Within RPBE//rev-vdW-DF2, the reaction Cu(hfac)* → Cu* + hfac* on Al-terminated θ-CuAl2(001) (hfac: hexafluoroacetylacetonate) (remark: the surface itself rearranges; an earlier saddle may be higher) is found to have an activation barrier from the adsorbed reactant of 0.36 eV.
the dissociation of adsorbed EtCpH into adsorbed EtCp and H on Co(0001) (EtCpH: 1-ethylcyclopentadiene) was studied in RPBE//rev-vdW-DF2 (remark: the reactant is unbound in this method, so this means little), where its activation barrier from the adsorbed reactant equals 0.27 eV.